Calculated properties

compound; method; closest Si(ads)–Pt(surf) contact [Å]; closest C(ads)–Si(surf) contact [Å]; r(Cl–Si) within the adsorbate [Å]; r(Si–C) within the adsorbate [Å]; d_max(C-C) within the adsorbate [Å]
cyclo[CH(SiCl2)CHCHCHCH]* on Si-terminated PtSi(011) (lattice axes b < a < c); rev-vdW-DF2; 2.39; 1.97; 2.09; 1.87; 1.56